First-principles data

(101) surface of α-cristobalite SiO2 with a single-silanol density of 4.9 nm⁻², Al atom (in C3H11AlNO3; bonded to H, O and N, and to O of the surface) of the adsorbed product of the step O-AlH2(NMe3)* + O3 → O-AlH(NMe3)(OOOH)* (earlier: AlH3(NMe3) binds at O-H and loses H as H2), at a coverage of 0.61/nm²
functional: r²SCAN ΔSCF on r²SCAN+rVV10 geometries
remark: not checked against measurements; the product may have lower forms
core-level Al 2p3/2 binding-energy shift (relative to Al bonded to 3 H and N in gaseous AlH3(NMe3)): 1.51 eV
initial-state part of the Al 2p3/2 shift (relative to Al bonded to 3 H and N in gaseous AlH3(NMe3)): 2.02 eV
final-state (screening) part of the Al 2p3/2 shift (relative to Al bonded to 3 H and N in gaseous AlH3(NMe3)): -0.51 eV

hydroxylated α-Al2O3(0001) (15.3 bridging OH/nm²), Al atom (in CH3Al; bonded to C, and to 3 O of the surface) of the adsorbed product of the step O-H* + O-AlMe2* → (O)2AlMe* + CH4 (earlier: AlMe3 monomer binds at O-H and loses Me as CH4), at a coverage of 0.73/nm²
functional: PBEsol ΔSCF on r²SCAN+rVV10 geometries
remark: its lab check passed, but had no case like this; the product may have lower forms
XPS chemical shift of Al 2p3/2 from the substrate component: -0.15 eV

Ir(111), with a quarter layer of O in fcc hollows (2×2), Al atom (in C3H9AlN; bonded to N, and to O and 2 Ir of the surface) of reacted AlH3(NMe3) (split into C3H11AlN (on Ir and O) and H (on Ir)), coverage 0.98 per nm²
functional: RPBE ΔSCF on r²SCAN+rVV10 geometries
remark: not checked against measurements; other products may be lower
core-level Al 2p3/2 binding-energy shift (relative to Al bonded to 3 H and N in gaseous AlH3(NMe3), after adding the adsorbate-free surface's work function): 0.13 eV

bare AlN(10-10), surface Al atom (bonded to 3 N, and to O of the adsorbate; level with the adsorbate-free surface's top heavy atom; one of 5 alike) beside reacted W(CO)6 (split into C6O5W (on Al and N) and O (on Al)), coverage 1.08 per nm²
functional: HSE06 ΔSCF on r²SCAN+rVV10 geometries
remark: its lab check passed, but had no case like this; other products may be lower
XPS chemical shift of Al 2p3/2 from the substrate component: 0.63 eV

Ru(0001), with a full layer of H in fcc hollows, Al atom (in a molecule with no bond to the surface; bonded to 3 C) of intact adsorbed AlEt3, coverage 0.99 per nm²
functional: r²SCAN ΔSCF on r²SCAN+rVV10 geometries
remark: not checked against measurements; a charge-transfer final state, so the main line may lie higher
core-level Al 2p3/2 binding-energy shift (relative to Al bonded to 3 C in gaseous AlEt3, after adding the adsorbate-free surface's work function): -1.73 eV
final-state (screening) part of the Al 2p3/2 shift (relative to Al bonded to 3 C in gaseous AlEt3, after adding the adsorbate-free surface's work function): -1.75 eV

pristine Al(111), Al atom (bonded to O and 2 C) of intact adsorbed AlMe2(OiPr), at a coverage of 0.91/nm²
functional: PBEsol ΔSCF on r²SCAN+rVV10 geometries
remark: not checked against measurements
core-level Al 2p3/2 binding-energy shift (relative to Al bonded to O and 2 C in gaseous AlMe2(OiPr), after adding the adsorbate-free surface's work function): -2.35 eV

TiN(111), with a full layer of NH in the places of the next N, Al atom (bonded to 3 Cl, and to N of the surface) of intact adsorbed AlCl3, coverage 1.08 per nm²
functional: RPBE ΔSCF on r²SCAN+rVV10 geometries
remark: not checked against measurements; an idealized termination; a bond of the surface opens
EB(Al 2p3/2) + Φ(adsorbate-free surface) − EB(Al 2p3/2 of Al bonded to 3 Cl in gas-phase AlCl3): -5.60 eV

clean MgO(100) slab, Al atom (bonded to 3 C, and to O of the surface) of intact adsorbed AlEt3, at a coverage of 0.71/nm²
functional: r²SCAN ΔSCF on r²SCAN+rVV10 geometries
remark: not checked against measurements
ΔBE(Al 2p3/2) relative to Al bound to 3 C in TEAl vapor: -2.30 eV
initial-state part of the Al 2p3/2 shift (relative to Al bonded to 3 C in gaseous AlEt3): -1.18 eV
final-state (screening) part of the Al 2p3/2 shift (relative to Al bonded to 3 C in gaseous AlEt3): -1.12 eV